Simulation summary

Q: What does HSE give for titanium vanadium fluoride (TiVF6) in Fm-3m?
A: The calculated bandgap energy is 1.26 eV.

Q: What does r²SCAN give for Co4As3P9 in R3?
A: The net magnetization is 0.00 μB/atom.

Q: What does GGA-PBE give for intermetallic Y2CoAl6 in Fm-3m?
A: The theoretical density is 4.03 g/cm3, the energy relative to the most stable decomposition products is 40 meV atom⁻¹, the cohesive energy per atom is 4.27 eV atom⁻¹ and the D(EF) is 0.30 per eV per atom.

Task: estimate the r²SCAN result for intermetallic PaCo2Ga2 in I4/mmm.
Answer: largest site-resolved magnetic moment 1.15 Bohr magnetons, magnetization 0.00 T and absolute value of the spin polarization at EF 0.0 %

Task: estimate the r²SCAN+rVV10 result for zirconium niobium telluride (ZrNbTe) in P4/nmm.
Answer: mean atomic volume 23.4 Å³ per atom

Task: estimate the r²SCAN result for LaO6SrTcV in Pc.
Answer: theoretical density 6.44 g/cm3, energy relative to the most stable decomposition products 45 meV atom⁻¹ and cohesive energy per atom 6.23 eV atom⁻¹

Q: What does PBEsol+DMFT at 600 K give for NiMnS2 in R-3m (double counting: following, kelvin: 600)?
A: The magnetic-ion character at the poorer band edge in DMFT, set to 0 if gapless or if a wide band determines the gap is 28 %.

Q: What does r²SCAN+rVV10 give for GeHg2Se4 in I-4?
A: The bulk modulus B0 is 39 GPa.

Task: estimate the the learned potential PET-MAD, at its own relaxed structure and not DFT's result for intermetallic Re5Ir in R-3.
Answer: equilibrium volume predicted by a machine-learned interatomic potential 14.59 Å³ per atom, MLIP formation energy (MLIP-relaxed structures) -0.051 eV atom⁻¹ and ML-potential decomposition energy (negative if stable, all structures relaxed with the same potential) 82 meV atom⁻¹

Q: What does r²SCAN give for intermetallic LaMgSn in Pnma?
A: The mean atomic volume is 28.4 Å³ per atom.

Task: estimate the r²SCAN result for intermetallic LaAu2Sn in R-3m.
Answer: shear modulus 21.8 GPa and modulus of elasticity 60 GPa

Task: estimate the r²SCAN result for sodium lithium zinc phosphide (NaLi2Zn3P3) in R3m.
Answer: calculated min. direct gap 1.62 eV

Q: What does r²SCAN+rVV10 give for Tl2Cd3Te4 in P-4m2?
A: The mean atomic volume is 34.3 Å³ per atom.

Task: estimate the GGA-PBE result for B3Cr3O9Y in R32.
Answer: largest site-resolved magnetic moment 2.80 Bohr magnetons, magnetization 0.00 T and energy by which FM order is favored over the best competing order -147 meV per magnetic atom

Task: estimate the r²SCAN+rVV10 result for potassium osmium iodide (K2OsI6) in I4/mmm.
Answer: net magnetization 0.00 μB/atom

Q: What does HSE give for B2K2O6Ti in R-3m?
A: The calculated min. direct gap is 3.61 eV.

Q: What does r²SCAN+rVV10 give for gadolinium chloride (GdCl) in P-3m1?
A: The formation enthalpy is -1.83 eV atom⁻¹.

Q: What does r²SCAN give for lutetium osmium boride (LuOsB4) in Cmmm (no spin)?
A: The formation enthalpy is -0.63 eV atom⁻¹.

Task: estimate the r²SCAN result for silver copper oxide (Ag2CuO4) in P4/m.
Answer: calculated bandgap energy 0.00 eV

Task: estimate the r²SCAN result for copper cadmium iron oxide (CuCdFe4O8) in Cm.
Answer: mean atomic volume 11.2 Å³ per atom

Q: What does r²SCAN give for NpFeSi2 in Cmcm?
A: The largest site-resolved magnetic moment is 3.56 Bohr magnetons, the magnetization is 0.00 T and the absolute value of the spin polarization at EF is 0.0 %.

Q: What does HSE give for PON in Cc?
A: The net magnetization is 0.00 μB/atom.

Q: What does r²SCAN give for niobium chromium germanide (NbCrGe) in P-62m (no spin)?
A: The theoretical density is 8.26 g/cm3, the cohesive energy per atom is 4.82 eV atom⁻¹ and the D(EF) is 0.541 per eV per atom.

Q: What does a study of an altermagnet's splitting in HSE06 (with r²SCAN's k-mesh correction) give for potassium iron vanadium sulfide (K2FeVS4) in P4_222 (remark: from a coarse k-mesh)?
A: The HSE06 mean altermagnetic band splitting is 0.120 eV.